| Crystal | Space group | Functional | Result |
|---|---|---|---|
| triclinic (H₃O)₄HfOsF₁₂ | P-1 | r2SCAN+rVV10 | calculated density 3.80 g cm⁻³; energy relative to competing phases 35 meV per atom; cohesive energy of the solid 4.07 eV/atom |
| Y2Zr3Ge4 | Pnma | LDA | calculated density 6.90 g cm⁻³; energy relative to competing phases 9 meV per atom; N(E_F) 0.80 per eV per atom |
| monoclinic NiPtGe₂ | P2₁/m | r2SCAN | calculated density 11.11 g cm⁻³; energy relative to competing phases -11 meV per atom; cohesive energy of the solid 4.90 eV/atom; N(E_F) 0.38 per eV per atom |
| Ba5In2Al3Sn | P-6m2 | r2SCAN | calculated density 4.96 g cm⁻³; energy relative to competing phases -1 meV per atom; cohesive energy of the solid 3.17 eV/atom; N(E_F) 0.39 per eV per atom |